DFT results

LDA on r2SCAN+rVV10 geometries gives a polar o-phase (Pca21) ZrO2 (001) film with 6 layers of metal ions and vacuum on both sides (c-axis polarization, 1×2 cell (53 Å²) containing 1 O vacancy and 2 Dy in place of Zr, the dopants in the outermost cation plane on the P− side, with 2 OH⁻ adsorbed on P+ and 2 H⁺ on P−) (remark: not checked against measurements) a solution energy (taking up bixbyite Dy2O3 and giving off monoclinic ZrO2) of -0.510 eV per Dy.